First-principles data

Si(100)-(2×1):H surface (initially one H per dimer atom) with HF added at a coverage of 3.4 nm⁻², recoil ejection of F from the surface, PKA: outermost F with 1 F–Si bond to the surface, direction: outward normal, cell: 1.18 nm², temperature: 0 K; r2SCAN molecular dynamics (remark: this method missed its lab check on differences between elements' cohesive energies; may be off, as the trajectory didn't conserve energy well); threshold recoil energy at which the F leaves as F₃Si 5.85 eV